compound; space group; system; theory; calculated band-gap energy [eV]
Al4SiN2S; Fmm2, no. 42; -; r²SCAN; 0.00
ordered WSe0.5Te1.5; P2/m, no. 10; -; HSE06; 1.21
Ni3Au2CuSn6 (11-20) surface; P-31m, no. 162; slab thickness = 7.0 Å; HSE06; 0.00
YWB4; Pbam; (010) surface, 5.8 Å film; HSE06; 0.00